Simulation summary

fcc-Ir Σ3 (112)/[1-10] STGB, T = 0 K, tension along the boundary normal with fixed in-plane cell, bicrystal of 32 sites, 2.7 Å wide at its narrowest, 13 Å boundary separation; DFT-PBEsol (remark: not checked against measurements); change in the ideal tensile strength from the perfect crystal's (that being pulled the same way in its smallest cell): -25.9 %